Simulation summary

| formula | symmetry | case | theory | remark | formation enthalpy [eV] |
|---|---|---|---|---|---|
| AgLaO2 | P6_3/mmc | neutral V_Ag, 32-atom cell, from the pure elements | PBEsol | doubtful: it includes the strain energy of another functional's geometry | 1.76 |